Computed values

Crystal, Theory, Shear modulus (Hill average) [GPa], Young's modulus (Hill average) [GPa], Elastic constant C11 [GPa], Elastic constant C12 [GPa], Elastic constant C13 [GPa], measured
WZ indium phosphide, PBEsol, 31.91, 82.57, 112.9, 48.91, 36.57, "InP (F-43m): shear modulus 34 GPa, Young's modulus 95 GPa (polycrystal)"